Relaxed structures from a DFT study of SiH2Cl2 adsorbed on GaN(10-10), with one NH2 on each top Ga and one H on each top N

They can include metastable forms and reference structures, such as a clean host or a free molecule. Learned potentials proposed many of the starting structures, and made any amorphous part.

A slab (Cl2Ga48H38N60Si), relaxed in r2SCAN+rVV10 with the first 72 atoms held:
149
Lattice="10.8451 0 0 -4.9375 9.0948 0 0 0 35" pbc="T T F"
H 2.153 0.94 5
H 4.947 2.454 5.001
H 7.739 3.969 5
H -0.313 5.485 5.001
H 2.476 7.003 5
H 5.271 8.517 5.001
H 4.32 0.944 5.148
H 7.113 2.458 5.148
H -0.94 3.975 5.149
H 1.854 5.49 5.149
H 4.644 7.007 5.148
H -3.407 8.523 5.148
N 1.445 0.383 5.471
N 4.237 1.899 5.471
N 7.03 3.414 5.471
N -1.023 4.93 5.472
N 1.769 6.446 5.472
N 4.561 7.962 5.471
H 8.385 1.216 6.479
H 0.332 2.733 6.479
H 3.125 4.248 6.479
H 5.918 5.764 6.479
H -2.135 7.279 6.479
H 0.656 8.796 6.479
Ga 1.394 0.711 7.309
Ga 4.186 2.227 7.309
Ga 6.979 3.743 7.309
Ga -1.074 5.258 7.309
Ga 1.718 6.775 7.31
Ga 4.51 8.29 7.309
N 8.537 0.934 7.448
N 0.484 2.45 7.448
N 3.276 3.966 7.448
N 6.068 5.481 7.448
N -1.985 6.997 7.448
N 0.807 8.513 7.448
Ga 6.809 0.778 8.312
N 3.084 0.95 8.274
Ga -1.244 2.294 8.312
N 5.876 2.466 8.274
Ga 1.548 3.81 8.312
N 8.668 3.982 8.274
Ga 4.341 5.326 8.312
N 0.615 5.498 8.275
Ga -3.712 6.841 8.312
N 3.407 7.013 8.274
Ga -0.92 8.357 8.312
N 6.199 8.529 8.274
N 7.122 0.198 10.128
Ga 2.789 1.514 10.105
N -0.93 1.714 10.127
Ga 5.582 3.03 10.106
N 1.862 3.23 10.127
Ga 8.374 4.546 10.106
N 4.654 4.745 10.127
Ga 0.321 6.062 10.106
N -3.399 6.261 10.127
Ga 3.113 7.577 10.106
N -0.607 7.777 10.128
Ga 5.905 9.093 10.105
Ga 5.421 0.001 11.048
N 1.697 0.198 11.031
Ga 8.213 1.517 11.047
N 4.489 1.714 11.031
Ga 0.16 3.033 11.048
N 7.282 3.229 11.032
Ga 2.952 4.549 11.048
N -0.771 4.745 11.031
Ga 5.745 6.064 11.048
N 2.021 6.261 11.031
Ga -2.309 7.58 11.048
N 4.813 7.777 11.031
Ga 1.396 0.759 12.866
N 8.519 0.958 12.882
Ga 4.184 2.275 12.862
N 0.463 2.47 12.887
Ga 6.978 3.789 12.86
N 3.248 3.983 12.884
Ga -1.071 5.306 12.86
N 6.048 5.502 12.871
Ga 1.72 6.822 12.862
N -2.002 7.02 12.874
Ga 4.508 8.34 12.863
N 0.788 8.533 12.875
Ga 6.815 0.756 13.797
N 3.095 0.961 13.794
Ga 9.611 2.267 13.81
N 5.886 2.468 13.774
Ga 1.554 3.782 13.816
N -2.16 3.98 13.772
Ga 4.345 5.311 13.792
N 0.632 5.496 13.779
Ga 7.137 6.827 13.789
N 3.418 7.024 13.783
Ga -0.912 8.34 13.798
N -4.638 8.542 13.785
Ga 0.002 0 15.616
N 7.122 0.198 15.626
Ga 2.796 1.518 15.624
Ga 5.56 3.057 15.586
Ga 8.357 4.58 15.574
N 4.637 4.745 15.606
Ga 0.325 6.09 15.592
N 7.436 6.264 15.603
Ga 3.105 7.591 15.61
N -0.605 7.778 15.617
N 9.911 1.705 15.672
N 1.842 3.208 15.679
N 7.281 3.233 16.438
N 1.734 0.158 16.47
N 4.525 1.682 16.487
N -0.763 4.736 16.456
N 2.043 6.226 16.476
N 4.828 7.743 16.469
Ga 8.181 1.513 16.572
Ga 0.144 3.027 16.58
Ga 2.973 4.524 16.601
Ga 5.76 6.015 16.581
Ga -2.288 7.52 16.581
Ga 0.504 9.043 16.601
H 4.379 2.055 17.429
H 7.113 3.614 17.378
H -0.957 5.165 17.373
H 1.834 6.635 17.401
H 4.734 8.039 17.444
H 1.513 0.368 17.451
N 3.407 3.891 18.312
N 6.111 5.376 18.309
N -1.924 6.796 18.281
N 0.89 8.299 18.272
N 8.38 1.405 18.445
H -2.68 6.156 18.524
H -1.049 2.286 18.589
N -0.084 2.787 18.581
H 2.842 3.096 18.591
H 5.379 4.726 18.594
H 0.131 7.763 18.681
H 8.67 0.536 18.88
H -0.277 3.752 18.856
H 7.582 1.766 18.955
H 6.133 6.115 19.008
H -1.94 7.494 19.02
H 1.28 8.903 18.982
H 3.242 4.566 19.053
Cl -4.687 8.935 19.262
H 2.175 1.69 19.797
Si 0.79 2.137 20.026
Cl 1.268 4.091 20.847
H -0.061 1.734 21.148

A slab (Cl2Ga48H38N60Si), relaxed in r2SCAN+rVV10 with the first 72 atoms held:
149
Lattice="10.8451 0 0 -4.9375 9.0948 0 0 0 35" pbc="T T F"
H 2.153 0.94 5
H 4.947 2.454 5.001
H 7.739 3.969 5
H -0.313 5.485 5.001
H 2.476 7.003 5
H 5.271 8.517 5.001
H 4.32 0.944 5.148
H 7.113 2.458 5.148
H -0.94 3.975 5.149
H 1.854 5.49 5.149
H 4.644 7.007 5.148
H -3.407 8.523 5.148
N 1.445 0.383 5.471
N 4.237 1.899 5.471
N 7.03 3.414 5.471
N -1.023 4.93 5.472
N 1.769 6.446 5.472
N 4.561 7.962 5.471
H 8.385 1.216 6.479
H 0.332 2.733 6.479
H 3.125 4.248 6.479
H 5.918 5.764 6.479
H -2.135 7.279 6.479
H 0.656 8.796 6.479
Ga 1.394 0.711 7.309
Ga 4.186 2.227 7.309
Ga 6.979 3.743 7.309
Ga -1.074 5.258 7.309
Ga 1.718 6.775 7.31
Ga 4.51 8.29 7.309
N 8.537 0.934 7.448
N 0.484 2.45 7.448
N 3.276 3.966 7.448
N 6.068 5.481 7.448
N -1.985 6.997 7.448
N 0.807 8.513 7.448
Ga 6.809 0.778 8.312
N 3.084 0.95 8.274
Ga -1.244 2.294 8.312
N 5.876 2.466 8.274
Ga 1.548 3.81 8.312
N 8.668 3.982 8.274
Ga 4.341 5.326 8.312
N 0.615 5.498 8.275
Ga -3.712 6.841 8.312
N 3.407 7.013 8.274
Ga -0.92 8.357 8.312
N 6.199 8.529 8.274
N 7.122 0.198 10.128
Ga 2.789 1.514 10.105
N -0.93 1.714 10.127
Ga 5.582 3.03 10.106
N 1.862 3.23 10.127
Ga 8.374 4.546 10.106
N 4.654 4.745 10.127
Ga 0.321 6.062 10.106
N -3.399 6.261 10.127
Ga 3.113 7.577 10.106
N -0.607 7.777 10.128
Ga 5.905 9.093 10.105
Ga 5.421 0.001 11.048
N 1.697 0.198 11.031
Ga 8.213 1.517 11.047
N 4.489 1.714 11.031
Ga 0.16 3.033 11.048
N 7.282 3.229 11.032
Ga 2.952 4.549 11.048
N -0.771 4.745 11.031
Ga 5.745 6.064 11.048
N 2.021 6.261 11.031
Ga -2.309 7.58 11.048
N 4.813 7.777 11.031
Ga 1.396 0.758 12.866
N 8.517 0.957 12.882
Ga 4.183 2.275 12.862
N 0.466 2.47 12.879
Ga 6.979 3.789 12.864
N 3.256 3.987 12.874
Ga -1.074 5.308 12.862
N 6.049 5.502 12.875
Ga 1.718 6.82 12.864
N -2.007 7.018 12.874
Ga 4.51 8.339 12.864
N 0.785 8.531 12.877
Ga 6.809 0.753 13.793
N 3.096 0.957 13.788
Ga -1.23 2.274 13.797
N 5.886 2.468 13.782
Ga 1.559 3.79 13.802
N -2.162 3.985 13.784
Ga 4.347 5.305 13.797
N 0.626 5.502 13.781
Ga 7.139 6.821 13.797
N 3.42 7.021 13.782
Ga -0.917 8.335 13.802
N 6.209 8.537 13.791
Ga 0.001 0.004 15.617
N 7.115 0.189 15.631
Ga 2.788 1.532 15.612
N 9.918 1.706 15.646
Ga 5.558 3.049 15.599
N 1.859 3.225 15.624
Ga -2.476 4.579 15.598
N 4.641 4.743 15.619
Ga 0.316 6.085 15.602
N 7.435 6.264 15.622
Ga 3.105 7.582 15.606
N -0.623 7.774 15.623
N 1.719 0.176 16.491
Ga 8.199 1.519 16.488
N 4.516 1.679 16.491
N 7.293 3.212 16.453
N -0.754 4.723 16.478
N 2.041 6.229 16.472
N 4.831 7.741 16.487
Ga 0.184 3.008 16.602
Ga 2.958 4.516 16.594
Ga 5.76 6.008 16.593
Ga -2.305 7.542 16.597
Ga 0.489 9.037 16.613
H 1.539 0.55 17.43
H 4.352 2.05 17.433
H 7.117 3.573 17.401
H -0.921 5.086 17.422
H 1.818 6.642 17.393
H 4.648 8.052 17.443
N 0.567 2.409 18.344
N 3.318 3.884 18.331
N 6.094 5.259 18.281
N -2.003 6.899 18.338
N 0.804 8.23 18.267
H 2.666 3.15 18.599
H 5.335 4.639 18.563
H -2.642 6.142 18.567
H -0.007 7.735 18.627
Cl 8.36 1.028 18.671
H -0.207 1.875 18.728
H 0.704 3.175 18.996
H 1.211 8.801 18.994
H 3.259 4.595 19.053
H 6.276 5.881 19.058
H -2.12 7.587 19.075
H 6.076 8.529 19.144
H 4.203 7.392 20.145
Si 5.393 8.233 20.425
H 9.417 1.214 21.147
N 10.105 0.519 21.387
Cl 6.7 7.033 21.49
H 10.267 0.465 22.379
